rev-vdW-DF2 predicts that the transition state for diffusion of H into the Al-terminated γ-TiAl(110) surface (indices of the four-atom cell, 1.5 H atoms/nm², between its most stable site up to 2.15 Å deep and that 2.15 to 4.3 Å deep) has a height of H above the clean surface's top atoms of -3.57 Å, a distance from H to the nearest Al of 1.72 Å, a distance from H to the nearest Ti of 1.73 Å and a Bader charge of H of -0.88 e.